DFT results

When monoclinic Y<sub>3</sub>Sc<sub>2</sub>AlIn<sub>2</sub>N<sub>8</sub> (#10) is calculated with r2SCAN (remark: doubtful: the cell and its end members may not have kept one structure), the energy of mixing from Y3Sc3In2N8 and Y3Al3In2N8 in the P2/m structure is 14.09 meV/atom.